First-principles data

* ordered MgHf0.5Ti0.5O3 (No. 146): HISS volume per atom 10.6 A^3/atom
* Cu2HgSiSe2Te2 (No. 5): DFT-r2SCAN volume per atom 25.2 A^3/atom